First-principles data

Compound & System & Theory & Remark & Activation barrier with respect to the separately adsorbed reactants [eV] \\
\hline
the reaction ZrBr4* + SiCl3* → ZrBr3* + SiBrCl3* on Si-terminated ZrSi2(021) (axes c < a < b) & - & optB88-vdW//rev-vdW-DF2 & the same calculation in rev-vdW-DF2 missed its lab check; close to its periodic image, so may depend on the cell's size; only an estimate, as no saddle converged; further bonds break past the saddle & 1.31 \\
reaction SiH4* + F* → SiH3* + HF* on Ru/Si-terminated CsCl-type RuSi(110) precovered with 12.3 F per nm² & surface cell area 0.97 nm² & optB88-vdW//rev-vdW-DF2 & the same calculation in rev-vdW-DF2 missed its lab check on clean surfaces' barriers; the surface itself rearranges; the layer rearranges into a lower form than its reference; an adsorbed state may be short-lived; only a state on top of the layer, and a chemisorbed one may have been missed; it may split as it lands; the layer has a lower arrangement that the search missed; may include a further rebuilding of the surface & 1.85 \\
reaction of adsorbed SiH$_4$ with adsorbed chlorine to form adsorbed SiH$_3$ and adsorbed HCl on Si/Ti-terminated C54-TiSi$_2$(131), with cell axes ordered a < b < c & - & r2SCAN+rVV10//rev-vdW-DF2 & the same calculation in rev-vdW-DF2 missed its lab check; the path's real top is probably higher; probably too high; only an estimate, as no saddle converged; a reactant or product has no intact minimum & 1.92 \\
reaction Co(iPr-amd)* + H* → Co* + HiPr-amd* on Co/Si-terminated CoSi2(110) & HiPr-amd: N,N'-diisopropylacetamidine, iPr-amd: N,N'-diisopropylacetamidinate & optB88-vdW//rev-vdW-DF2 & the same calculation in rev-vdW-DF2 missed its lab check & 1.07 \\
Al(C₂H₅)₃* + RuCl₂(CO)₃* → Al(C₂H₅)₃Cl* + RuCl(CO)₃* on RuAl(110) (Al/Ru termination) & - & rev-vdW-DF2 & this method missed its lab check; the barrier may be too low, as DFT didn't follow the whole path & 1.03 \\
reaction SiN(CH3)2* + H* → HN(CH3)2* + Si* on Ni/Si-terminated NiSi(010) (axes b < a < c) & - & optB88-vdW//rev-vdW-DF2 & the same calculation in rev-vdW-DF2 missed its lab check; the saddle is only one stage's, and another may be higher; DFT didn't follow the whole path & 1.65 \\
reaction Ta((CH3)3CN)(N(CH3)2)(NH)* + H* → Ta((CH3)3CN)(NH)* + HN(CH3)2* on N-terminated ε-TaN(10-11) & - & r2SCAN+rVV10//rev-vdW-DF2 & the same calculation in rev-vdW-DF2 missed its lab check; the saddle is only one stage's, and another may be higher; DFT didn't follow the whole path & 2.60 \\
the reaction Hf(NH2)(Cp)* + H* → Hf(NH2)* + CpH* on Hf/N-terminated HfN(100) & - & optB88-vdW//rev-vdW-DF2 & the same calculation in rev-vdW-DF2 missed its lab check; close to its periodic image, so may depend on the cell's size; a lower minimum lies just before the saddle; only an estimate, as no saddle converged & 2.14 \\